## ZrHfGe2O8 (I-4)
GGA-PBE results
formation energy: -2.5 eV per atom

## Ga2SeS (P-6m2)
PET-OMat-S+D3(BJ) (machine-learned potential) results
elastic constant C44: 10.46 GPa
Poisson's ratio (Hill average): 0.226

## rock salt BiSc(110) surface (Fm-3m), 8.4 Å film
GGA-PBEsol results
surface energy: 1.0 J/m²

## silver niobium sulfide Ag3NbS4 (P-43m)
GGA-PBEsol results
computed band gap: 1.7 eV

## magnesium tantalum niobium oxide MgTaNbO6 (P42nm), V_{Ta} (q = 0), 36-atom cell
GGA-PBE results
remark: doubtful: the moment doesn't fit the electron count, so bands are partly filled on this k-mesh
computed widest gap near the Fermi level: 2.139 eV
computed gap between filled and empty levels: 0.000 eV

## magnesium zinc oxide Mg5ZnO6 (C2/m), (100) facet, 9.0 Å film
GGA-PBE results
computed smallest direct gap: 1.599 eV

## wurtzite ZnS (P63mc), (11-20) surface, 5.8 Å film
HSE06@PBE results
electron affinity: 3.1 eV
experiment: ZnS (phase not stated): electron affinity = 3.9 eV (300 K)

## hexagonal WO3 (P6/mmm), V_{W} (q = 0), 24-atom cell
r²SCAN+rVV10 results
remark: doubtful: the moment doesn't fit the electron count, so bands are partly filled on this k-mesh
net spin moment of the cell: 2.806 μB
largest spin moment on one atom: 0.390 μB

## Al4HfZrC5 (R3m), neutral C vacancy (site 1 of 5), 33-atom cell, from the pure elements
TPSS results
remark: doubtful: it includes the strain energy of another functional's geometry
formation energy: 1.3 eV

## WMo (P21/m), (001) surface, 20.7 Å film
LDA results
work function: 4.5 eV

## hafnium niobium nitride HfNbN2 (Pmmn), (001) facet, 10.5 Å film
GGA-PBEsol results
surface energy: 2.5 J/m²

## hafnium tin sulfide Hf2SnS6 (P-3m1), V_{S} (q = 0) (site 1 of 3), 36-atom cell, from the pure elements
PET-OMat-S+D3(BJ) (machine-learned potential) results
formation energy: 4.0 eV